Simulation summary

r2SCAN+rVV10 run on SiOCN (amorphous, 11 at% H, model formula Si₄₀O₄₀N₁₈C₁₀H₁₄), one H2 molecule, at rest in the deepest energy well of a single cell, centered 2.45 Å from the closest atom of the undisturbed matrix, with a closest H–H contact of 2.42 Å (remark: the glass is a bond-switching model) finished: rigid-host harmonic ω_max of the guest = 4340 cm⁻¹, harmonic vibrational frequency of the guest's 2nd highest mode with the glass atoms frozen = 300 cm⁻¹, 3rd highest harmonic vibrational wavenumber of the guest in the rigid glass = 210 cm⁻¹, harmonic wavenumber ν̃ of the 4th highest guest mode in a rigid glass matrix = 190 cm⁻¹
r2SCAN+rVV10 run on β-Si₃N₄(0001) slab capped with 6.0 OH/nm² and 6.0 NH/nm², etch step (*N)2(*NH)SiF + H2O(g) → (*N)(*NH)SiF(OH) + *NH (H2O breaking the Si-N back bond (to *N)), A_cell = 1.50 nm² (remark: one edge is a state of the slab's back; the saddle covers only a later part of the step; the saddle may be that of another motion; the surface is metastable, as it has a lower form) finished: calculated E_gap (thin slab, incl. surface states, TS) = 4.64 eV
CCSD(T)//ωB97X-D3(BJ) run on gas-phase dissociative electron attachment e⁻ + GeH2Et → GeHEt + H⁻ (remark: not checked against measurements) finished: 0 K thermochemical threshold energy = 1.67 eV
scalar-relativistic r2SCAN run on gallium–lead neutral-atom pair in isolation, sign convention: + for a positive Pb end, state: lowest found finished: electric dipole moment μ(r = 2.4 Å) = 0.06 D